DFT results

| formula | space group | case | functional | remark | result |
|---|---|---|---|---|---|
| BaTe₃ | P4̄2₁m | - | r²SCAN+rVV10 | - | density 6.16 g/cm³; energy above competing phases -10 meV/atom; cohesive energy 3.52 eV/atom |
| Zr4BN | Imma | (101) surface | r²SCAN | on (101), next to Zr | energy of H2's fragments side by side in r2SCAN -2.75 eV |
| WO₃ | P2₁/c | chlorine interstitial (Clᵢ) | the study of a defect in HSE06 (with r²SCAN's lattice and size correction) | - | defect's donor level by HSE06, below the conduction-band bottom 0.53 eV; defect's acceptor level by HSE06, above the valence-band top 2.55 eV; defect's deepest level by HSE06, from the nearer band edge 1.40 eV |
| Ti₂VO₅(1 0 1̄) slab | C2/c | on: cation | r²SCAN+U | - | adsorption energy of CH3 on a metal or metalloid ion -0.10 eV |
| PrRhBr | P3̄m1 | - | HSE06 | 4f levels left out | theoretical band gap 0.00 eV |
| Ga₂SnS | I4̄2d | - | r²SCAN | - | density 4.82 g/cm³; energy above competing phases 113 meV/atom; cohesive energy 3.25 eV/atom |
| LiSrMgGaS₄ | I4̄ | - | r²SCAN | - | density 3.05 g/cm³; energy above competing phases 42 meV/atom; cohesive energy 4.05 eV/atom |
| Ti3Pt4Sb4 | I-42m | - | r²SCAN | - | net moment 0.00 μB/atom |
| Ti₂Be₂Ga(1 1 1) slab | Cmmm | - | r²SCAN | - | surface energy 2.22 J/m2 |
| La7Ta3W4O30 | R3 | - | r²SCAN+rVV10 | - | energy of formation -3.28 eV/atom |
| Bi12GaO20 | I23 | (110) surface | r²SCAN | - | work function 5.21 eV |
| ZrCoGe₃ | Pbcm | - | r²SCAN | - | surface energy of the lowest termination of the easiest face 1.20 J/m²; work function of the lowest termination of the easiest face 4.56 eV |